## hydroxylated α-cristobalite SiO2(101) (single silanols, 4.9 OH/nm²), band of the Si-O stretch of OH bonded to Si (the lower in wavenumber of 2 such; one mode per cell) at the reacting site after the step O-H* + SiMe2(NMe2)2 → O-SiMe(NMe2)2* + CH4, lateral cell size 1.6 nm²
r²SCAN+rVV10 results
remark: such values missed their lab check in r2SCAN+rVV10; the product may have lower forms
harmonic wavenumber: 910 cm-1
harmonic wavenumber with D in place of H: 911 cm-1

## H-passivated Si(100)-2×1 surface made up of H–Si–Si–H dimers, band of the Si-H stretch of SiH bonded to three Si (the higher in wavenumber of 2 such; 2 modes per cell) at the reacting site after the step Si-H* + Mo(NtBu)2(NMe2)2 → Si-Mo(NtBu)2(NMe2)* + HNMe2, lateral cell size 1.2 nm²
PBEsol results
remark: the product may have lower forms
harmonic wavenumber (intensity-weighted mean): 2112 cm-1